First-principles data

According to r2SCAN+rVV10, Cs2NaSe4Ta (Fddd) has a theoretical band gap of 2.6 eV.
According to r2SCAN+rVV10, Al4Cu4Se18Si7 (C2) has a volume of 24 Å³ per atom.
According to DFT (r2SCAN), the (001) surface of AgIn2Zr5 (Cmmm) has a surface energy of 1.6 J/m².
According to DFT (r2SCAN), HfN9Sc2Zr6 (P-31m) has a shear modulus of 165 GPa and a Young's modulus of 407 GPa.
At the r2SCAN+U level, Magnéli phase O17Ti9 shows a shear modulus of 98 GPa and a Young's modulus of 254 GPa.
According to hybrid DFT (HSE06), ordered ZnSe0.5S0.5 (P-4m2) has a theoretical least direct gap of 2.82 eV.
At the DFT (r2SCAN) level, the (001) surface of Sc4SiTe4 (I4/m) (slab: large) shows an adsorption energy of N by r2SCAN of -1.11 eV.
At the r2SCAN+rVV10 level, In4Ga4(TeO6)3(AsO4)2 (R-3) shows a density of 6.40 g/cm³, an energy above competing phases of 177 meV/atom and a cohesive energy of 4.36 eV/atom.
At the DFT (r2SCAN) level, the (10-17) surface of CaHfO3 (R-3) shows a surface energy of 1.1 J/m².
At the r2SCAN+D4 level, Cl6N3Nb4Ti2 (C2/m) shows an exfoliation energy of 13.3 meV/Å² and an exfoliation energy without the dispersion term of 2.9 meV/Å².
According to the study of adsorption in HSE06 (starting from r2SCAN+rVV10's structures), the (100) surface of PtSnZr (F-43m) (slab: large) has an adsorption energy of CO by HSE06 of -1.42 eV.
At the r2SCAN+rVV10 level, a neutral Ag vacancy in Ag2HgGeSe2S2 (C2) shows a change of the net moment by a vacancy of 0.00 μB.